First-principles data

Au4CaSb2 (space group R-3m) by PET-OMAD-S (machine-learned potential) (remark: without LO-TO splitting) → top zone-centre optical mode 174 1/cm